We ran r²SCAN on ruthenium at the Σ9 (221)[11̄0] symmetric tilt grain boundary in fcc rhodium (Γ = 1/0.87 atoms/nm²) (remark: not checked against measurements; the host has moments that may be an artifact) and found that its free-surface segregation energy, ΔE_seg^FS, relative to substitutional solute in bulk Rh, for the lowest-energy site on either fracture surface (negative = segregation favored) is -0.10 eV.